Computed values

C22H22Cl2CuN2O8S2 (P-1); HSE06; max abs(m) in Cu atomic spheres 0.65 Bohr magnetons
C6H8Cl2CuN4 (P-1); HSE06; max abs(m) in Cu atomic spheres 0.70 Bohr magnetons
Co2Mn5O21Sr9 (C2/c); HSE06; max abs(m) in Co atomic spheres 2.61 Bohr magnetons; max abs(m) in Mn atomic spheres 2.57 Bohr magnetons
Cr2O8PaTl (C2/m); HSE06; max abs(m) in Cr atomic spheres 0.75 Bohr magnetons
CeFeI6 (P-31m); HSE06; max abs(m) in Fe atomic spheres 3.67 Bohr magnetons
Br4F2K2Nb (C2/m); HSE06; max abs(m) in Nb atomic spheres 0.42 Bohr magnetons
NbO6Sr2Ti (P4/mmm); HSE06; max abs(m) in Ti atomic spheres 0.17 Bohr magnetons; max abs(m) in Nb atomic spheres 0.10 Bohr magnetons
AgCoO4P (P-1); HSE06; max abs(m) in Co atomic spheres 2.63 Bohr magnetons